Relaxed structures from a DFT study of Rh on Ta's site at the ⟨100⟩ edge dislocation in Ta (Im-3m)

They can include metastable forms and reference structures, such as a clean host or a free molecule. Learned potentials proposed many of the starting structures, and made any amorphous part.

The defect in the perfect supercell (RhTa251), relaxed in PBEsol with the first 46 atoms held:
252
Lattice="22.9729 0 0 11.4865 20.8855 0 0 0 9.2825" pbc="T T T"
Ta 11.487 2.321 0
Ta 11.487 6.962 0
Ta 9.846 9.283 0
Ta 13.127 9.283 0
Ta 18.05 11.603 0
Ta 21.332 11.603 0
Ta 24.614 11.603 0
Ta 27.896 11.603 0
Ta 22.973 13.924 0
Ta 22.973 18.565 0
Ta 11.487 0 2.321
Ta 11.487 4.641 2.321
Ta 9.846 6.962 2.321
Ta 13.127 6.962 2.321
Ta 8.205 9.283 2.321
Ta 11.487 9.283 2.321
Ta 14.768 9.283 2.321
Ta 19.691 11.603 2.321
Ta 22.973 11.603 2.321
Ta 26.255 11.603 2.321
Ta 21.332 13.924 2.321
Ta 24.614 13.924 2.321
Ta 22.973 16.244 2.321
Ta 11.487 2.321 4.641
Ta 11.487 6.962 4.641
Ta 9.846 9.283 4.641
Ta 13.127 9.283 4.641
Ta 18.05 11.603 4.641
Ta 21.332 11.603 4.641
Ta 24.614 11.603 4.641
Ta 27.896 11.603 4.641
Ta 22.973 13.924 4.641
Ta 22.973 18.565 4.641
Ta 11.487 0 6.962
Ta 11.487 4.641 6.962
Ta 9.846 6.962 6.962
Ta 13.127 6.962 6.962
Ta 8.205 9.283 6.962
Ta 11.487 9.283 6.962
Ta 14.768 9.283 6.962
Ta 19.691 11.603 6.962
Ta 22.973 11.603 6.962
Ta 26.255 11.603 6.962
Ta 21.332 13.924 6.962
Ta 24.614 13.924 6.962
Ta 22.973 16.244 6.962
Rh 0 0 0
Ta 3.295 -0.001 0.001
Ta 6.569 0 0.001
Ta 9.843 0 0
Ta 13.13 0 0
Ta 19.679 0.001 0
Ta 4.91 2.315 0.001
Ta 8.204 2.32 0.001
Ta 14.771 2.32 -0.001
Ta 18.062 2.315 -0.001
Ta 3.272 4.628 0
Ta 6.559 4.636 0
Ta 9.844 4.64 0.001
Ta 13.129 4.64 0
Ta 16.414 4.636 0
Ta 19.701 4.628 -0.001
Ta 4.92 6.957 -0.001
Ta 8.204 6.96 0
Ta 14.769 6.96 0.001
Ta 18.053 6.957 0
Ta 6.564 9.281 0
Ta 16.41 9.28 0
Ta 19.691 9.28 0
Ta 22.972 9.279 -0.001
Ta 26.255 9.28 -0.001
Ta 8.204 11.605 0.001
Ta 11.488 11.607 0.001
Ta 14.769 11.604 0
Ta 9.847 13.929 0.001
Ta 13.128 13.928 0.001
Ta 16.407 13.928 0
Ta 19.69 13.925 0
Ta 26.256 13.925 0
Ta 29.54 13.928 0.001
Ta 18.046 16.249 0
Ta 21.331 16.246 0
Ta 24.616 16.245 0
Ta 27.901 16.249 0
Ta 11.488 16.263 0.002
Ta 14.759 16.257 0.001
Ta 31.188 16.258 0
Ta 13.11 18.592 0.002
Ta 16.398 18.57 0.001
Ta 19.689 18.566 0.001
Ta 26.256 18.566 -0.001
Ta 32.839 18.594 0.001
Ta 1.62 0.002 2.298
Ta 4.908 0.001 2.32
Ta 8.205 0 2.322
Ta 14.769 -0.001 2.321
Ta 18.066 -0.001 2.318
Ta 21.352 -0.002 2.3
Ta 3.266 2.311 2.316
Ta 6.557 2.318 2.321
Ta 9.845 2.321 2.322
Ta 13.129 2.321 2.321
Ta 16.417 2.315 2.319
Ta 19.708 2.31 2.314
Ta 22.971 2.329 2.331
Ta 4.917 4.636 2.32
Ta 8.201 4.64 2.322
Ta 14.773 4.639 2.321
Ta 18.056 4.635 2.32
Ta 21.335 4.631 2.315
Ta 24.609 4.632 2.315
Ta 6.562 6.96 2.32
Ta 16.412 6.96 2.32
Ta 19.693 6.957 2.32
Ta 22.972 6.955 2.32
Ta 26.253 6.957 2.32
Ta 18.05 9.282 2.32
Ta 21.332 9.281 2.319
Ta 24.614 9.28 2.319
Ta 27.896 9.282 2.32
Ta 6.564 11.604 2.321
Ta 9.846 11.605 2.319
Ta 13.128 11.605 2.32
Ta 16.41 11.604 2.321
Ta 8.207 13.929 2.321
Ta 11.487 13.93 2.322
Ta 14.767 13.928 2.321
Ta 18.048 13.926 2.32
Ta 27.898 13.925 2.32
Ta 19.687 16.246 2.321
Ta 26.259 16.246 2.321
Ta 29.543 16.249 2.32
Ta 9.85 16.253 2.316
Ta 13.125 16.254 2.317
Ta 16.404 16.25 2.32
Ta 11.489 18.556 2.334
Ta 14.752 18.576 2.316
Ta 18.044 18.569 2.321
Ta 21.331 18.564 2.322
Ta 24.615 18.564 2.321
Ta 27.903 18.569 2.318
Ta 31.195 18.574 2.316
Ta 0.001 0 4.641
Ta 3.264 0.002 4.639
Ta 6.555 0.001 4.643
Ta 9.844 0 4.641
Ta 13.13 0 4.641
Ta 16.418 -0.001 4.64
Ta 19.71 -0.002 4.643
Ta 1.633 2.312 4.641
Ta 4.913 2.317 4.643
Ta 8.199 2.32 4.642
Ta 14.774 2.319 4.641
Ta 18.06 2.315 4.64
Ta 21.339 2.311 4.641
Ta 3.275 4.636 4.641
Ta 6.558 4.637 4.641
Ta 9.845 4.64 4.642
Ta 13.129 4.64 4.641
Ta 16.416 4.636 4.641
Ta 19.698 4.635 4.641
Ta 22.971 4.654 4.64
Ta 4.921 6.958 4.641
Ta 8.202 6.96 4.641
Ta 14.771 6.96 4.641
Ta 18.052 6.957 4.642
Ta 21.331 6.964 4.641
Ta 24.614 6.963 4.64
Ta 6.564 9.282 4.641
Ta 16.41 9.282 4.641
Ta 19.691 9.281 4.641
Ta 22.974 9.283 4.641
Ta 26.254 9.281 4.641
Ta 8.205 11.604 4.642
Ta 11.486 11.603 4.641
Ta 14.769 11.604 4.641
Ta 9.846 13.923 4.643
Ta 13.129 13.922 4.642
Ta 16.407 13.928 4.641
Ta 19.689 13.926 4.641
Ta 26.258 13.926 4.641
Ta 29.539 13.927 4.641
Ta 11.49 16.231 4.643
Ta 18.044 16.249 4.641
Ta 21.331 16.245 4.642
Ta 24.615 16.245 4.641
Ta 27.902 16.248 4.641
Ta 31.185 16.249 4.641
Ta 14.762 16.251 4.642
Ta 13.121 18.575 4.642
Ta 16.4 18.571 4.642
Ta 19.686 18.567 4.642
Ta 26.261 18.566 4.641
Ta 29.547 18.569 4.64
Ta 32.828 18.573 4.642
Ta 22.971 2.329 6.949
Ta 1.621 0.002 6.983
Ta 4.908 0.001 6.964
Ta 8.204 0.001 6.961
Ta 14.769 0 6.961
Ta 18.065 -0.001 6.962
Ta 21.353 -0.002 6.984
Ta 3.266 2.312 6.967
Ta 6.557 2.317 6.965
Ta 9.845 2.321 6.961
Ta 13.129 2.321 6.961
Ta 16.416 2.316 6.962
Ta 19.708 2.31 6.966
Ta 4.917 4.636 6.963
Ta 8.201 4.639 6.962
Ta 14.773 4.64 6.961
Ta 18.056 4.635 6.963
Ta 21.335 4.632 6.966
Ta 24.61 4.632 6.966
Ta 6.562 6.96 6.963
Ta 16.411 6.96 6.963
Ta 19.693 6.957 6.962
Ta 22.973 6.956 6.96
Ta 26.252 6.957 6.961
Ta 18.05 9.281 6.962
Ta 21.331 9.28 6.963
Ta 24.614 9.281 6.963
Ta 27.896 9.282 6.962
Ta 6.564 11.604 6.963
Ta 9.846 11.605 6.964
Ta 13.128 11.605 6.963
Ta 16.41 11.603 6.962
Ta 8.207 13.928 6.963
Ta 11.488 13.93 6.962
Ta 14.767 13.928 6.963
Ta 18.048 13.926 6.963
Ta 27.898 13.925 6.963
Ta 19.687 16.247 6.962
Ta 26.259 16.246 6.961
Ta 29.543 16.25 6.963
Ta 9.851 16.254 6.968
Ta 13.125 16.254 6.968
Ta 16.404 16.251 6.963
Ta 11.489 18.557 6.952
Ta 14.753 18.576 6.968
Ta 18.043 18.571 6.964
Ta 21.331 18.565 6.961
Ta 24.615 18.564 6.96
Ta 27.903 18.568 6.962
Ta 31.194 18.574 6.967
Ta 16.404 0 9.281
Ta 1.621 2.292 9.281
Ta 21.351 2.293 9.281
Ta 22.972 4.623 9.281
Ta 21.332 6.957 9.281
Ta 24.613 6.957 9.281
Ta 29.55 18.571 9.281
